binary-encounter-Bethe (BEB) theory on Hartree-Fock orbitals with an ωB97M-V threshold run on gaseous GeF4(OMe2), name: (dimethyl ether)tetrafluorogermanium (remark: not checked against measurements) finished: total cross section for ionization by electron impact at 12 eV = 0.0175 Å², total cross section for ionization by electron impact at 15 eV = 0.221 Å², total cross section for ionization by electron impact at 20 eV = 1.58 Å², total cross section for ionization by electron impact at 30 eV = 5.60 Å², total cross section for ionization by electron impact at 50 eV = 9.98 Å², total cross section for ionization by electron impact at 70 eV = 11.7 Å²